Crystal, Symmetry, Theory, Remark, Result
BaPt2As2, P21/m, DFT-r2SCAN, -, electric field gradient V_zz at Ba -3.07 ×10²¹ V/m²; (V_xx − V_yy)/V_zz at the Ba site 0.20; magnitude of the Ba quadrupole coupling constant 17.5 MHz; highest-frequency Ba NQR line 8.83 MHz
AgCrSe2, "R3m, no. 160", DFT-r2SCAN, -, ⟨q_Bader⟩(Ag) 0.36 e; ⟨q_Bader⟩(Cr) 1.26 e; ⟨q_Bader⟩(Se) -0.81 e
K3SmTb2O6, "C2/m, no. 12", r²SCAN shifted to the HSE06 gap, 4f levels left out, threshold energy for direct absorption of 1 per micrometer 5.55 eV; calculated absorption onset relative to the band gap 0.16 eV; threshold energy for direct absorption of 10 per micrometer 5.72 eV; optical absorption coefficient for vertical transitions at a wavelength of 589 nm 0.00 per μm; maximum theoretical PV efficiency for a 0.5-micrometer-thick absorber (direct absorption only) 0.0 %
Ho2ScIn3Te6, "C2/m, no. 12", DFT-HSE06, 4f levels left out, calculated band-gap energy 0.00 eV
CaLa3Co8P8, "P4/mmm, no. 123", DFT-r2SCAN, -, bulk resistivity times mean free path along the axis where the product is largest 26.0 ×10⁻¹⁶ Ω m²; transport spin polarisation 1 %
C16H14FeN5O3S, "P-1, no. 2", r²SCAN+rVV10, -, N 2p orbital occupancy per atom 3.4; band center ε_2p − E_VBM of occupied N states -6.03 eV; H 1s orbital occupancy per atom 0.7; band center ε_1s − E_VBM of occupied H states -6.59 eV; S 3p orbital occupancy per atom 4.4; band center ε_3p − E_VBM of occupied S states -2.05 eV
Cs3Dy2YTe6, "C2/m, no. 12", r²SCAN+rVV10, -, shortest Dy–Te bond length 3.10 Å; shortest Y–Te bond length 3.10 Å; shortest Cs–Te bond length 3.77 Å
BaAg2SiTeS3, "Cm, no. 8", r²SCAN + SOC, -, valence-band spin splitting 0.00 meV; valence-band spin-splitting strength α_v 0.15 eV Å; spin-splitting energy ΔE (CB) 0.00 meV
Zr2TiPd4As4, "Pm, no. 6", DFT-r2SCAN, -, Zr 4d orbital occupancy per atom 3.0; centroid of the occupied Zr 4d PDOS (E_F = 0) -2.92 eV; Ti 3d orbital occupancy per atom 2.9; centroid of the occupied Ti 3d PDOS (E_F = 0) -2.18 eV; Pd 4d orbital occupancy per atom 9.2; centroid of the occupied Pd 4d PDOS (E_F = 0) -3.71 eV
Y2RuRhZn, "Imm2, no. 44", DFT-r2SCAN, -, Zn 3d orbital occupancy per atom 9.9; centroid of the occupied Zn 3d PDOS (E_F = 0) -7.10 eV
WSiO5, "C2/c, no. 15", r²SCAN shifted to the HSE06 gap, -, zero-frequency electronic refractive index 2.08; electronic dielectric constant 4.33; refractive index n (λ = 589 nm) 2.16; static electronic birefringence 0.158; optical birefringence at 589 nm 0.186; Abbe value 18
Sc5ON4, "Immm, no. 71", DFT-r2SCAN, -, Sc 3d orbital occupancy per atom 1.5; centroid of the occupied Sc 3d PDOS (E_F = 0) -4.13 eV; O 2p orbital occupancy per atom 5.0; centroid of the occupied O 2p PDOS (E_F = 0) -6.43 eV; N 2p orbital occupancy per atom 4.3; centroid of the occupied N 2p PDOS (E_F = 0) -4.11 eV
C5H10N2O6, "P2_1, no. 4", r²SCAN+rVV10, -, ⟨q_Bader⟩(C) 1.19 e; ⟨q_Bader⟩(H) 0.42 e; ⟨q_Bader⟩(O) -1.25 e; ⟨q_Bader⟩(N) -1.31 e
Ca6CuSb2, "P-62m, no. 189", r²SCAN+rVV10, "metallic, and in good metals electrons carry most of the heat", ratio of bulk to shear moduli (K/G) 1.48; longitudinal sound velocity v_L 4.60 km s⁻¹; shear wave velocity 2.75 km s⁻¹; Debye velocity 3.04 km s⁻¹; Debye temperature T_D 291 K; lower limit of lattice thermal conductivity 0.58 W/(m K)
Mg7Ag2, P-3m1, DFT-r2SCAN, -, average volume per atom 20.2 Å^3/atom
MgNiIn, Pnma, DFT-r2SCAN, -, lightness in the CIE L*a*b* color space 77; a* coordinate in CIELAB color space 5; yellowness (b*) 8; CIELAB chroma C* 10